When the monoclinic Rb4Sn2Te7 (111) surface (space group C2/c) is calculated with DD-RSH-CAM, as a correction to r²SCAN+rVV10 (remark: about 0.4 eV more on a face of like energy), the ionisation energy (DD-RSH-CAM) is 5.20 eV and the DD-RSH-CAM electron affinity is 2.84 eV.
We ran DD-RSH-CAM, as a correction to r²SCAN on the (001) surface of Mg4CdS5 (space group I4/m) (atoms: as cut) and found that its ionisation energy (DD-RSH-CAM) is 5.59 eV and its DD-RSH-CAM electron affinity is 1.94 eV.